{"compound": "CuSbOSe", "space_group": "Pmc2₁", "method": "r2SCAN meta-GGA", "r2SCAN gap without the coupling [eV]": 0.68}
{"compound": "Ba5HfN4F2", "space_group": "Amm2", "method": "r2SCAN meta-GGA", "r2SCAN gap without the coupling [eV]": 1.21}
{"compound": "BaBeF4", "space_group": "Pnma", "method": "r2SCAN meta-GGA", "r2SCAN gap without the coupling [eV]": 8.70}
{"compound": "MgN₂H₆Br₂", "space_group": "Pnma", "method": "r2SCAN meta-GGA", "r2SCAN gap without the coupling [eV]": 4.95}
{"compound": "Mg(HSeO3)2", "space_group": "P21/c", "method": "r2SCAN meta-GGA", "r2SCAN gap without the coupling [eV]": 4.89}
{"compound": "GaSbTe₃", "space_group": "P2₁/m", "method": "r2SCAN meta-GGA", "r2SCAN gap without the coupling [eV]": 0.24}
{"compound": "CdBa₂Te₂F₂", "space_group": "P4̄m2", "method": "r2SCAN meta-GGA", "r2SCAN gap without the coupling [eV]": 2.24}
{"compound": "cesium sodium mercury hydride Cs₃NaHg₂H₈", "space_group": "P3̄m1", "method": "r2SCAN meta-GGA", "r2SCAN gap without the coupling [eV]": 3.39}
{"compound": "BiAgP₂O₇", "space_group": "P2₁/c", "method": "r2SCAN meta-GGA", "r2SCAN gap without the coupling [eV]": 3.59}
{"compound": "CaYSe2F", "space_group": "P4/nmm", "method": "r2SCAN meta-GGA", "r2SCAN gap without the coupling [eV]": 0.14}
{"compound": "calcium magnesium scandium oxide CaMgSc₄O₈", "space_group": "R3m", "method": "r2SCAN meta-GGA", "r2SCAN gap without the coupling [eV]": 4.38}
{"compound": "sodium calcium aluminum hydride NaCaAlH₆", "space_group": "F4̄3m", "method": "r2SCAN meta-GGA", "r2SCAN gap without the coupling [eV]": 2.74}